a-SiO2 with 1.4 free OH/nm², one impact of a neutral 15 eV Ar atom, incident along the normal, aimed at a point 0.1 Å from the middle of the widest gap between the top atoms, on a line that passes 0.78 Å from O 3.4 Å below the top and 1.48 Å from Si 3.7 Å below the top, slab at 0 K, at the moment of the greatest force on the projectile
functional: r2SCAN
remark: not checked against measurements; one trajectory, not a mean; a learned potential made the glass
potential energy (relative to the slab at rest and the projectile far away): 5.35 eV

amorphous InGaZnO4 of low density (5.53 g/cm³), O atom (neighbours Ga at 1.83 Å (which has 4 O), In at 2.14 Å (6 O), Zn at 2.15 Å (4 O), In at 2.59 Å (5 O)), defect-free, quenched sample 7
functional: r2SCAN
remark: not checked against measurements; a learned potential made the glass
initial-state O 1s binding-energy shift (relative to its element's mean in the defect-free film): 0.23 eV